Computed values

With r2SCAN, we obtain for a (11-21)-oriented surface of UCoGa in P-62m, hexagonal (terminated by CoGa over U and, on the other side, terminated by 2 Co over 2 U) a surface energy averaged over both terminations of 1.50 J m⁻² and an average isotropic surface stress (positive = tensile) of 1.3 N/m.
With r2SCAN, we obtain for a (10-1)-oriented surface of barium monofluorophosphate (BaPO<sub>3</sub>F) in P2<sub>1</sub>/c, monoclinic (terminated by OF over F, from the bulk band edges) an ionization potential of 6.87 eV.